Within MS0, monoclinic PbSnSr3Li4N6 (space group Cm, #8) (remark: doubtful: the cell isn't fully relaxed) is found to have a mean electron mass of 0.28 m_e. PdSnS2 (space group R-3m) was studied in HSE06 (remark: without LO-TO splitting), where its top optical phonon equals 250 cm-1.